Task: estimate the r2SCAN+rVV10 result for K8P2S (space group Immm).
Answer: E_form -0.6 eV atom⁻¹

Task: estimate the r²SCAN result for MgWPt6 (space group P4/mmm).
Answer: mean Mg Bader volume 5.1 Å³, mean W Bader volume 12.3 Å³ and mean Pt Bader volume 17.4 Å³